DFT results

[r2SCAN+rVV10] TiN(111) covered by a full O layer sitting where the next N layer would be, one-third H-terminated, with the O-MoOF₃* formed by O-H* + MoOF₄ → O-MoOF₃* + HF, reaction MoOF3* + H2 → MoHOF2* + HF, lateral cell area: 0.93 nm² (remark: the reference surface relaxed to a lower form): H–F separation at the saddle point for the bond that forms = 1.20 angstrom, Mo–H separation at the saddle point for the bond that forms = 1.88 angstrom, interatomic H–H distance at the TS for a bond that breaks = 0.99 angstrom, dTS(Mo–F) of the bond cleaved in the reaction = 2.20 angstrom, lower limit of the transition-state imaginary frequency = 823 cm^-1, zero-point correction to the activation energy measured from the separated reactants = 0.11 eV